DFT results

Within r2SCAN meta-GGA, Cr1 N4 Nd1 Y1 (P21/m, no. 11) is found to have an effective mass of electrons along the crystallographic b axis of 1.0 mₑ, a me* (5° from [001]) of 1.3 mₑ and a me* (5° from a*) of 6.2 mₑ.
Co1 Cu1 Ge1 S4 (Imma, no. 74) was studied in r2SCAN meta-GGA, where its effective mass of electrons along the crystallographic b axis equals 0.40 mₑ, its electron m* (∥ c) equals 0.42 mₑ and its electron effective mass along a equals 0.62 mₑ.